Formula	Symmetry	System	Theory	Remark	Result
MgNi6In5	C2/m	(100) surface, 6.5 Å film	r2SCAN+rVV10	-	density of states within about 0.2 eV of the Fermi level 0.568 states/eV per atom
MnGeS₄	C2/m, monoclinic	2D sheet, 1 layer	rVV10	-	density of states within about 0.2 eV of the Fermi level 0.218 states/eV per atom; spin polarisation near the Fermi level 7.87 %; largest spin moment on one atom 2.721 μB
Hf3Se2	I4/mmm	sheet, 1 layer	HSE06+D3(BJ)	doubtful: the average over energy may be far from the value at the Fermi level itself, and can even change the other way	density of states within about 0.2 eV of the Fermi level 0.224 states/eV per atom
Pd₂PtSn₂(100) slab	Cmc2₁, orthorhombic	4.3 Å film	HSE06	-	density of states within about 0.2 eV of the Fermi level 0.435 states/eV per atom
LuCoH3	Cmcm	(100) surface, 5.3 Å film	HSE06	-	density of states within about 0.2 eV of the Fermi level 0.101 states/eV per atom; largest spin moment on one atom 1.606 μB
MgSn5	P-62m	(10-10) surface, 4.9 Å film	HSE06	doubtful	density of states within about 0.2 eV of the Fermi level 0.661 states/eV per atom
Sc₂Pt₄AlSi	Amm2, orthorhombic	-	r²SCAN	-	density of states within about 0.2 eV of the Fermi level 0.299 states/eV per atom
Ca₂Ag(101̄0) slab	P6̄2m, hexagonal	21.2 Å film	r²SCAN	doubtful	density of states within about 0.2 eV of the Fermi level 0.758 states/eV per atom
ordered Fe₂Ga₀.₅Al₂.₅(110) slab	P4/mmm, tetragonal	8.2 Å film	HSE12	-	density of states within about 0.2 eV of the Fermi level 0.138 states/eV per atom; spin polarisation near the Fermi level -2.67 %; largest spin moment on one atom 2.997 μB
RuPt₅Pd₄(101) slab	P4/mmm, tetragonal	10.8 Å film	PBEsol	doubtful	density of states within about 0.2 eV of the Fermi level 1.768 states/eV per atom
RhCu₄Zn₅(110) slab	P4/mmm, tetragonal	6.3 Å film	HSE06	-	density of states within about 0.2 eV of the Fermi level 0.287 states/eV per atom
CuTeSe(001) slab	P2₁3, cubic	9.4 Å film	HSE06	-	density of states within about 0.2 eV of the Fermi level 0.467 states/eV per atom
Ta₁₀Nb₃(010) slab	P1̄, triclinic	10.8 Å film	PBEsol	-	density of states within about 0.2 eV of the Fermi level 1.238 states/eV per atom
Ba₃Pd₃Cu	-	(001)-oriented film, about 15 Å thick (on the ordered crystal's own axes)	PBEsol	-	density of states within about 0.2 eV of the Fermi level 0.344 states/eV per atom
Hf₃Se(100) slab	I4̄, tetragonal	10.8 Å film	HSE06	-	density of states within about 0.2 eV of the Fermi level 0.622 states/eV per atom
CaMgYZn	P4mm	(110) surface, 12.6 Å film	LDA	-	density of states within about 0.2 eV of the Fermi level 1.015 states/eV per atom
La₅As₄Bi(110) slab	I4/mmm, tetragonal	9.3 Å film	rev-vdW-DF2	-	density of states within about 0.2 eV of the Fermi level 0.084 states/eV per atom
V₃Mn₂Al₂(101̄1) slab	R3̄m, rhombohedral	7.0 Å film	r²SCAN	doubtful	density of states within about 0.2 eV of the Fermi level 0.575 states/eV per atom; spin polarisation near the Fermi level 13.21 %; largest spin moment on one atom 3.978 μB
Y₂Rh₂In(010) slab	Immm, orthorhombic	5.8 Å film	vdW-DF3-opt1	-	density of states within about 0.2 eV of the Fermi level 0.783 states/eV per atom
V₄W₃(001) slab	I4/mmm, tetragonal	10.6 Å film	HSE06	-	density of states within about 0.2 eV of the Fermi level 0.760 states/eV per atom
SrPdZnSn2	P4/nmm	(100) surface, 9.1 Å film	rev-vdW-DF2	doubtful	density of states within about 0.2 eV of the Fermi level 0.588 states/eV per atom
YAgAl	P6̄m2, hexagonal	-	HSE12s	-	density of states within about 0.2 eV of the Fermi level 0.370 states/eV per atom
GaAl2PAs2	Immm	(001) surface, 22.7 Å film	PBEsol	-	density of states within about 0.2 eV of the Fermi level 0.393 states/eV per atom
Rh₃Ni(100) slab	I4/mmm, tetragonal	7.4 Å film	HSE06	-	density of states within about 0.2 eV of the Fermi level 0.567 states/eV per atom; spin polarisation near the Fermi level -24.97 %; largest spin moment on one atom 1.420 μB
SrCuZnGe2	P4/nmm	-	HSE03	doubtful	density of states within about 0.2 eV of the Fermi level 0.263 states/eV per atom
YCu₄Al₂(101) slab	I4/mmm, tetragonal	11.9 Å film	r2SCAN+SOC	-	density of states within about 0.2 eV of the Fermi level 0.317 states/eV per atom
WCr	P4/nmm, tetragonal	-	HSE12s	-	density of states within about 0.2 eV of the Fermi level 0.223 states/eV per atom; mean Fermi velocity 4.232 10⁵ m/s
Y₃AsS₂(112̄0) slab	P3̄m1, trigonal	9.8 Å film	HSE12	-	density of states within about 0.2 eV of the Fermi level 0.448 states/eV per atom
Ti₃V₂N₄(001) slab	C2/m, monoclinic	12.4 Å film	HSE12s	-	density of states within about 0.2 eV of the Fermi level 0.299 states/eV per atom
BaHg₂(110) slab	Imma, orthorhombic	8.6 Å film	BEEF-vdW	-	density of states within about 0.2 eV of the Fermi level 0.932 states/eV per atom
Pd₄Au₃Sn(100) slab	I4/mmm, tetragonal	8.4 Å film	r2SCAN+D3(BJ)	doubtful	density of states within about 0.2 eV of the Fermi level 0.353 states/eV per atom
purple gold	-	(311)-oriented film, about 13 Å thick, with Sn for the outermost Al	r²SCAN	-	density of states within about 0.2 eV of the Fermi level 0.363 states/eV per atom